[DFT (r2SCAN)] LiTaRhTl in F-43m, cubic: Poisson's ratio (Hill) = 0.335, polycrystalline longitudinal sound velocity = 4.250 km/s, transverse wave speed c_T in a polycrystalline solid = 2.117 km/s, elastic Debye temperature θ_D = 280.4 K
[rVV10] SnTe2 in Pa-3, started as Pbca: Poisson's ratio (Hill) = 0.441, polycrystalline longitudinal sound velocity = 2.560 km/s, transverse wave speed c_T in a polycrystalline solid = 0.834 km/s, elastic Debye temperature θ_D = 84.44 K
[DFT (PBEsol)] Sn3ZnS4 in Pm-3m, cubic: Poisson's ratio (Hill) = 0.309, polycrystalline longitudinal sound velocity = 4.435 km/s, transverse wave speed c_T in a polycrystalline solid = 2.333 km/s, elastic Debye temperature θ_D = 277.9 K
[DFT (r2SCAN)] Nb3Cu in Pm-3n, cubic, cell parameters taken from Nb3Au: Poisson's ratio (Hill) = 0.316, polycrystalline longitudinal sound velocity = 5.096 km/s, transverse wave speed c_T in a polycrystalline solid = 2.642 km/s, elastic Debye temperature θ_D = 337.5 K